Calculated properties

Compound; Space group; Case; Theory; Remark; ²⁷Al isotropic hyperfine coupling constant [MHz]; ²⁷Al anisotropic hyperfine constant b (A∥ = a + 2b) [MHz]
AlN; -; Al interstitial, charge 0, spin 1/2, about Cs symmetry, nucleus: Al with 4 N at 1.89 to 2.12 Å and 1 Al at 2.48 Å, 3.0 Å from the atom with the most spin, mean of 2 alike; DD-PBE0 on HSE06 geometries; the isotropic part lacks core polarization; 33.6; 8.57
alpha-Al2O3; R-3c, No. 167; pair made of an O vacancy and a C dopant on an O site, charge +1, spin 1/2, about C1 symmetry, nucleus: Al with 4 O at 1.77 to 2.03 Å and 1 C at 1.87 Å, 1.87 Å from the atom with the most spin; DD-PBE0 on HSE06 geometries; the isotropic part lacks core polarization; -31.8; 2.91